First-principles data

bare ruthenium(0001), reaction Ru(C6H6)(chd) → C12H13Ru* + H* (by C-H scission; Ru(C6H6)(chd) = (benzene)(1,3-cyclohexadiene)ruthenium) at a full inhibitor layer of (dimethylamino)trimethylsilane (bound by SiMe3(NMe2) → SiC5H14N* + ½ H2; 1.9 per nm²), less one molecule per cell,, 1.57 nm² cell
functional: r2SCAN+rVV10
Bader charge of the reacting Ru atom at the transition state: 0.08 e
Bader charge of the reacting C atom at the transition state: -0.29 e
Bader charge of the reacting H atom at the transition state: -0.04 e